DFT-PBEsol gives a neutral Ga-on-Li antisite in GaZn2LiSe4 (I-42m) (supercell of 40 atoms) a theoretical largest spacing between adjacent energy levels near the Fermi level of 1.193 eV and a theoretical energy gap between occupied and unoccupied states of 0.348 eV.
BLYP predicts that the (110) surface of zircon-type ScVO4 (I41/amd) (4.8 Å film) has an ionization potential of 7.39 eV.
DFT-PBEsol gives Zn2CuP2O8 (P-1) a largest atomic spin magnetic moment of 0.624 μB.
DFT-r2SCAN gives the (10-10) surface of Ba7Sr4Ca (P-3m1) (11.7 Å film) an avg. NN distance rNN of 4.140 Å, a slab thickness d between the centres of the outermost atoms of 9.915 Å and a shortest interatomic distance of 4.069 Å.
Measurements on undoped HgCu2GeS4 (high-temperature orthorhombic, Pmn21) find a band gap of 1.6 eV. vdW-DF-C09 gives Hg-site Ti in stannite-type HgCu2GeS4 (substituted fraction x = 1/5) a theoretical largest spacing between adjacent energy levels near the Fermi level of 0.329 eV and a theoretical energy gap between occupied and unoccupied states of 0.146 eV.
DFT-HSE06 predicts that Al-site Zn (site 1 of 3) in AlGaPSb (Pm) (substituted fraction x = 1/12) (remark: doubtful: it includes the strain energy of another functional's geometry) has a substitutional energy of 0.84 eV.
DFT-PBEsol gives an AlAg3(100) slab (C2/m) (d_slab = 8.0 Å) (remark: doubtful: the cells may differ in a second way, such as a distortion that only some of them made, so their differences needn't come from the stated change) a specific surface energy of 1.22 J m-2.
MACE-MPA-0 (machine-learned potential) predicts that Cu9Ti (C2/m) has a GH of 45.14 GPa, a Young's modulus E in the Hill approximation of 121.8 GPa, a max. Γ phonon freq. (computed cell) of 248.7 cm-1, a VRH Poisson's ratio of 0.349, a longitudinal wave speed cL in a polycrystal of 4.852 km/s and a transverse sound velocity vt of the polycrystalline aggregate of 2.338 km/s.
DFT-PBEsol predicts that Sb substituting for Bi in Au6Sn2Bi (C2/c) (1 in 4) has a density of states within about 0.4 eV of the Fermi energy of 0.370 states/eV per atom.
DFT-r2SCAN gives AlCrTaC (P-6m2) an a-axis lattice constant of 3.003 Å, a cell parameter along the c axis of 13.41 Å, a density of 8.623 g/cm³, an avg. NN distance rNN of 2.243 Å and a shortest interatomic distance of 1.991 Å.
r2SCAN+D3(BJ) predicts that an isolated sheet of Sn3Zr2S7Se3 (Cm) (thickness of 2 layers) has a theoretical min. direct gap of 1.353 eV.
DFT-r2SCAN predicts that the (010) surface of Ta2W4Mo (Cm) (11.2 Å film) has an avg. NN distance rNN of 2.701 Å, a slab thickness d between the centres of the outermost atoms of 9.082 Å and a shortest interatomic distance of 2.656 Å.
DFT-r2SCAN predicts that MgPtCuIn (F-43m) has an a-axis lattice constant of 6.380 Å, a density of 10.17 g/cm³, an avg. NN distance rNN of 2.763 Å and a shortest interatomic distance of 2.763 Å.
WC predicts that Mg3Zn3S5Se (P1) (remark: doubtful: it includes the strain energy of another functional's geometry) has an excess enthalpy over a mechanical mixture of R3 Zn6S5Se and R3 Mg6S5Se of 9.604 meV/atom.
HISS predicts that Mn2Ge (Fmmm) has a net magnetic moment μ of 2.78 μ_B/atom.
DFT-PBEsol predicts that NiCr2B2 (Immm) (remark: without LO-TO splitting) has an ω_max(Γ) of 842 cm-1.
PET-OMat-S (machine-learned potential) predicts that a neutral B-site vacancy in GaPbBO4 (Pnma) (relative to the pure elements, supercell of 28 atoms) has a formation enthalpy of 10.23 eV.
DFT-r2SCAN predicts that a CdCaBaAs2(100) slab (Cmc21) (d_slab = 6.6 Å) has a theoretical min. direct gap of 0.707 eV.
DFT-r2SCAN predicts that Ti-site Sc (site 2 of 2) in MoWTi2C3 (P1) (substituted fraction x = 1/8) has a density of states within about 0.4 eV of the Fermi energy of 0.365 states/eV per atom.
DFT-HSE06 predicts that the (001) surface of Nb4Au (C2/m) (21.7 Å film) has a theoretical VBM–CBM gap of 0.00 eV.
DFT-r2SCAN gives Ca-site Sr in AgCaAsO4 (I-4) (substituted fraction x = 1/4) an a-axis lattice constant of 5.701 Å, a cell parameter along the c axis of 7.778 Å, an average distance from the dopant site to its 4 nearest neighbors of 2.414 Å and a relative change in volume per atom of 1.358 %.
DFT (LDA) gives an AuAg3Se2(10-10) slab (R32) (d_slab = 4.2 Å) an ionization potential of 5.57 eV.
HSE06+D3(BJ) gives a neutral B-site vacancy in VB2F8 (C2/m) (supercell of 33 atoms) a theoretical energy gap between occupied and unoccupied states of 0.060 eV, a total spin moment ms of the cell of 6 μB and a largest atomic spin magnetic moment of 2.281 μB.
PET-OMat-S (machine-learned potential) gives S-site As (site 3 of 4) in PtHf3S8 (C2/m) (substituted fraction x = 1/24) (remark: doubtful: it includes the strain energy of another functional's geometry) a substitutional energy of 2.10 eV.
DFT (LDA) gives a neutral Ga-site vacancy (site 2 of 4) in Al3Ga4As7 (Imm2) (relative to the pure elements, supercell of 28 atoms) (remark: doubtful: it includes the strain energy of another functional's geometry) a formation enthalpy of 3.66 eV.
DFT-PBEsol predicts that a slab model of the (010) surface of ZnBeS2 (approximately 12 Å in thickness, {10-10}-oriented in the parent hexagonal frame, selenium in place of the outermost sulfur) has a theoretical VBM–CBM gap of 2.61 eV.
WC gives a neutral Te-on-Pt antisite in Pt3SeTe5 (P31m) (supercell of 27 atoms) a density of states within about 0.4 eV of the Fermi energy of 0.413 states/eV per atom.
DFT-PBEsol gives a neutral O interstitial in Bi2AgPd9 (P4/mmm) (supercell of 24 atoms) a density of states within about 0.4 eV of the Fermi energy of 0.661 states/eV per atom.
HISS gives Si substituting for P in SrSnP2O8 (C2/m) (1 in 6) a theoretical energy gap between occupied and unoccupied states of 3.572 eV, a total spin moment ms of the cell of 1 μB and a largest atomic spin magnetic moment of 0.750 μB.
DFT-HSE06 gives a Ga3PdLa3Ge2(10-10) slab (P-62m) (d_slab = 12.5 Å) a theoretical VBM–CBM gap of 0.00 eV.
PET-OMat-S (machine-learned potential) gives a PtZr2Si2Ge(100) slab (Pmn21) (d_slab = 4.0 Å) a specific surface energy of 1.39 J m-2.
DFT-r2SCAN predicts that a MnNb2Ta2(110) slab (I4/mmm) (d_slab = 8.9 Å) has a theoretical VBM–CBM gap of 0.00 eV.